DFT results

r2SCAN+rVV10 run on La₄PNSe₂ (#10) (remark: metallic, and in good metals electrons carry most of the heat) finished: K/μ = 1.84, longitudinal sound velocity = 4.87 km/s, transverse wave speed c_T = 2.73 km/s, average sound velocity = 3.04 km/s, Debye temperature (Θ_D) = 308 K, κ_ph,min = 0.66 W m⁻¹ K⁻¹
r²SCAN run on Ag₃SiS₄ (#31) (remark: metallic, and in good metals electrons carry most of the heat) finished: K/μ = 5.21, longitudinal sound velocity = 3.92 km/s, transverse wave speed c_T = 1.53 km/s, average sound velocity = 1.74 km/s, Debye temperature (Θ_D) = 186 K, κ_ph,min = 0.50 W m⁻¹ K⁻¹
r2SCAN+rVV10 run on AlCuCaSr (#160) (remark: metallic, and in good metals electrons carry most of the heat) finished: K/μ = 2.88, longitudinal sound velocity = 3.47 km/s, transverse wave speed c_T = 1.69 km/s, average sound velocity = 1.90 km/s, Debye temperature (Θ_D) = 180 K, κ_ph,min = 0.39 W m⁻¹ K⁻¹
r²SCAN run on CuNi3Se4 (P-4m2) (remark: metallic, and in good metals electrons carry most of the heat) finished: K/μ = 5.60, longitudinal sound velocity = 4.00 km/s, transverse wave speed c_T = 1.52 km/s, average sound velocity = 1.72 km/s, Debye temperature (Θ_D) = 192 K, κ_ph,min = 0.55 W m⁻¹ K⁻¹
r²SCAN run on NiCoHf₂ (#38) (remark: metallic, and in good metals electrons carry most of the heat) finished: K/μ = 3.68, longitudinal sound velocity = 4.14 km/s, transverse wave speed c_T = 1.85 km/s, average sound velocity = 2.09 km/s, Debye temperature (Θ_D) = 248 K, κ_ph,min = 0.69 W m⁻¹ K⁻¹
r²SCAN run on MgCa₂ (#123) (remark: metallic, and in good metals electrons carry most of the heat) finished: K/μ = 1.61, longitudinal sound velocity = 5.03 km/s, transverse wave speed c_T = 2.93 km/s, average sound velocity = 3.25 km/s, Debye temperature (Θ_D) = 295 K, κ_ph,min = 0.56 W m⁻¹ K⁻¹
r²SCAN run on Tl₂Zn(SeO₄)₂·6H₂O (#14) finished: K/μ = 3.05, longitudinal sound velocity = 3.09 km/s, transverse wave speed c_T = 1.48 km/s, average sound velocity = 1.66 km/s, Debye temperature (Θ_D) = 219 K, κ_ph,min = 0.66 W m⁻¹ K⁻¹
r²SCAN run on GaScO₃ (#148) finished: K/μ = 2.39, longitudinal sound velocity = 8.01 km/s, transverse wave speed c_T = 4.15 km/s, average sound velocity = 4.64 km/s, Debye temperature (Θ_D) = 629 K, κ_ph,min = 1.9 W m⁻¹ K⁻¹